DFT results

We ran PBEsol on neutral interstitial Sb (Sb_i) in LaPt3Sb (space group I4mm) (calculated in a cell of 25 atoms) and found that its density of states within about 0.4 eV of the Fermi energy is 0.480 states/eV per atom.
We ran r2SCAN on a substitutional Co impurity at the vanadium site (Co_V) in B2 VRu (space group Pm-3m) (substitution level 1/16) (remark: doubtful: the cells may be in different spin or electronic states, so their differences needn't come from the stated change) and found that its density of states within about 0.4 eV of the Fermi energy is 1.020 states/eV per atom.
When a neutral Sc antisite on the Zn site (Sc_Zn) in ScPt2Zn3 (space group P6/mmm) (calculated in a cell of 36 atoms) is calculated with r2SCAN, the density of states within about 0.4 eV of the Fermi energy is 0.455 states/eV per atom.
When a neutral vacant O site (Va_O) (next to 1 V) in Y6VO12 (space group R-3) (calculated in a cell of 38 atoms) is calculated with PBEsol, the density of states within about 0.4 eV of the Fermi energy is 0.000 states/eV per atom and the maximum spin magnetic moment on a single atom is 0.000 Bohr magnetons.
When Cu substituting for Ag in Hf4CoAg (space group P4/mmm) (1 in 4) is calculated with LDA, the density of states within about 0.4 eV of the Fermi energy is 0.787 states/eV per atom, the total spin moment ms of the cell is 0.005 Bohr magnetons and the maximum spin magnetic moment on a single atom is 0.001 Bohr magnetons.
We ran HSE06 on Ca2IrPtSn4 (space group Amm2) and found that its density of states within about 0.4 eV of the Fermi energy is 0.273 states/eV per atom.
When In3Se4 (space group R-3m) is calculated with HSE06+D3(BJ), the density of states within about 0.4 eV of the Fermi energy is 0.152 states/eV per atom.
We ran MS1 on a substitutional Se impurity at the B site (Se_B) in AlB2-type YB2 (substitution level 1/36) and found that its density of states within about 0.4 eV of the Fermi energy is 0.292 states/eV per atom.
When Mg2ZrAgAuGa2 (space group P2/m) is calculated with vdW-DF3-opt2, the density of states within about 0.4 eV of the Fermi energy is 0.443 states/eV per atom.
We ran r2SCAN on a substitutional Ba impurity at the Gd site (Ba_Gd) (site 2 of 3) in Gd3SbO3 (space group C2/m) (dopant: Ba, 16.7%) (remark: not the ground state) and found that its density of states within about 0.4 eV of the Fermi energy is 0.065 states/eV per atom, its spin polarization near EF is -0.04 %, its total spin moment ms of the cell is 34.98 Bohr magnetons and its maximum spin magnetic moment on a single atom is 6.914 Bohr magnetons.
When a neutral vacant Ta site (Va_Ta) (site 1 of 3) in Zr3Ta5C8 (space group C2/m) (calculated in a cell of 48 atoms) is calculated with r2SCAN, the density of states within about 0.4 eV of the Fermi energy is 0.246 states/eV per atom.
We ran PBEsol on La5As2P2Sb (space group C2/m) and found that its density of states within about 0.4 eV of the Fermi energy is 0.223 states/eV per atom and its ΔE_mix vs. C2/m La5P4Sb and C2/m La5As4Sb is 2.489 meV/atom.